formula	space group	functional	result
CaSr$_6$Ba$_2$	C2/m, no. 12	MACE-MPA-0 (machine-learned potential)	ΔE$_f$ 0.01 eV atom⁻¹
WNbTaSi$_6$	Fmm2, no. 42	MACE-MPA-0 (machine-learned potential)	bulk modulus B$_0$ 233 GPa